Simulation summary

formula; case; functional; remark; thermochemical threshold energy at 0 K [eV]
the gas-phase dissociative ionization e⁻ + SnCl3(NC4H8) → SnCl2(NC4H8)⁺ + Cl + 2 e⁻; ligand: pyrrolidino; B2GP-PLYP-D3(BJ)//ωB97X-D3(BJ); not checked against measurements; 11.03
gas-phase reaction e + Sn(OH) → Sn⁺ + OH + 2e; -; PBE0-D3(BJ)//ωB97X-D3(BJ); not checked against measurements; 10.79
gas-phase ion-pair formation e⁻ + MoMe3 → MoMe2⁺ + CH3⁻ + e⁻; -; B2GP-PLYP-D3(BJ)//ωB97X-D3(BJ); not checked against measurements; 9.91
gas-phase dissociative electron attachment e⁻ + Si(OH)2(OMe)2 → Si(OH)2(OMe)⁻ + OCH3; -; B2GP-PLYP-D3(BJ)//ωB97X-D3(BJ); not checked against measurements; 4.03
reaction GaCl2I(g) + e⁻ → GaClI⁺(g) + Cl(g) + 2e⁻; -; r2SCAN-D4//ωB97X-D3(BJ); not checked against measurements; 11.84
fragmentation of gaseous Hf(OH)3 into Hf(OH)2 and OH⁻ upon electron capture; -; PBE0-D3(BJ)//ωB97X-D3(BJ); not checked against measurements; 3.90
gas-phase dissociative electron attachment e⁻ + AlMe(OH) → AlMe + OH⁻; -; PBE0-D3(BJ)//ωB97X-D3(BJ); not checked against measurements; 2.39
ion-pair production in the gas phase (e + GeF(OH) → Ge(OH)⁺ + F⁻ + e); -; B2GP-PLYP-D3(BJ)//ωB97X-D3(BJ); not checked against measurements; 9.12
the gas-phase ion-pair formation e⁻ + ClO3 → ClO2⁺ + O⁻ + e⁻; -; B2GP-PLYP-D3(BJ)//ωB97X-D3(BJ); not checked against measurements; 10.46
gas-phase dissociative ionization e⁻ + CH2FCH=CH2 → C2H3⁺ + CH2F + 2 e⁻; parent molecule: 3-fluoropropene; B2GP-PLYP-D3(BJ)//ωB97X-D3(BJ); this method's mean absolute error is over its lab check's limit; 12.84
the gas-phase dissociative electron attachment e⁻ + SeH(SH) → SeH + SH⁻; -; ωB97M-V//ωB97X-D3(BJ); not checked against measurements; 0.05
dissociative ionization of gaseous WHF3 into WF3 + H⁺ + 2 e⁻ by electron impact; -; r2SCAN-D4//ωB97X-D3(BJ); "not checked against measurements; a ground state's spin is unsure"; 16.46
gas-phase dissociative ionization e⁻ + W(iPr)F5 → W(iPr)F4 + F⁺ + 2 e⁻; -; PBE0-D3(BJ)//ωB97X-D3(BJ); not checked against measurements; 21.66
electron-impact ion-pair formation from gas-phase GeF4(NH3) producing GeF4⁻ and NH3⁺; -; ωB97M-V//ωB97X-D3(BJ); not checked against measurements; 9.34
the gas-phase dissociative ionization e⁻ + Al(EtCp)Me → Al(EtCp)⁺ + CH3 + 2 e⁻; -; PBE0-D3(BJ)//ωB97X-D3(BJ); not checked against measurements; 8.41
the gas-phase ion-pair formation e⁻ + [TaCl5]2 → TaCl5⁺ + TaCl5⁻ + e⁻; -; ωB97M-V//ωB97X-D3(BJ); not checked against measurements; 8.31
gas-phase dissociative ionization e⁻ + Al(dmae) → Al + dmae⁺ (rearranged) + 2 e⁻; dmae: 2-dimethylaminoethoxo; ωB97M-V//ωB97X-D3(BJ); not checked against measurements; 10.16
reaction SiHCl2Br(g) + e⁻ → SiHCl2⁺(g) + Br(g) + 2e⁻; -; CCSD(T)//ωB97X-D3(BJ); not checked against measurements; 11.73
electron-attachment-induced PH3 loss from gas-phase InH3(PH3) giving InH3⁻; -; r2SCAN-D4//ωB97X-D3(BJ); not checked against measurements; -0.23
dissociative electron attachment to gas-phase TeOBr2 yielding O⁻ and TeBr2; -; CCSD(T)//ωB97X-D3(BJ); not checked against measurements; 2.23
ionizing electron–Be(OH)2 collision producing Be(OH) + OH⁺ + 2e in the gas phase; -; PBE0-D3(BJ)//ωB97X-D3(BJ); not checked against measurements; 18.62
gas-phase dissociative electron attachment e⁻ + OsCp → Os⁻ + Cp; -; PBE0-D3(BJ)//ωB97X-D3(BJ); "not checked against measurements; a structure keeps a stray imaginary mode"; 2.45
gas-phase dissociative electron attachment e⁻ + MeSH → CH3 + SH⁻; parent molecule: methanethiol; ωB97M-V//ωB97X-D3(BJ); not checked against measurements; 0.90
dissociative ionization of gaseous HfCl2Br into HfClBr + Cl⁺ + 2 e⁻ by electron impact; -; ωB97M-V//ωB97X-D3(BJ); "not checked against measurements; spin-contaminated"; 18.03